{"formula": "(001)-oriented Ir8 W1 surface", "sg": "I4/mmm", "case": "3.8 Å thick film", "xc": "HISS", "remark": "doubtful", "density of states within about 0.2 eV of the Fermi level [states/eV per atom]": 1.110}
{"formula": "(100)-oriented B2 Ta1 surface", "sg": "I4_1/amd", "case": "7.9 Å thick film", "xc": "HSE06", "density of states within about 0.2 eV of the Fermi level [states/eV per atom]": 0.207}
{"formula": "(110)-oriented Au1 Ga3 Rh1 surface", "sg": "C2/m", "case": "4.4 Å thick film", "xc": "r²SCAN", "work function [eV]": 4.6}
{"formula": "Ag3 S8 Zr3", "sg": "R-3m", "xc": "HSE12s", "density of states within about 0.4 eV of the Fermi level [states/eV per atom]": 0.253}
{"formula": "At2 Cd1", "sg": "P-3m1", "case": "nanosheet, layer count 1", "xc": "HSE06+D3", "electron affinity [eV]": 3.6}
{"formula": "(001)-oriented In4 Rh1 surface", "sg": "P4/mmm", "case": "17.9 Å thick film", "xc": "LDA", "density of states within about 0.2 eV of the Fermi level [states/eV per atom]": 0.507}
{"formula": "(110)-oriented Ca1 O4 Sb1 surface", "sg": "P-1", "case": "11.4 Å thick film", "xc": "HSE06", "electron affinity [eV]": 3.0}
{"formula": "C2 O1 Sc8", "sg": "C2/m", "case": "neutral point defect H(i), supercell of 33 atoms", "xc": "r²SCAN", "largest shift of a host atom [Å]": 0.019}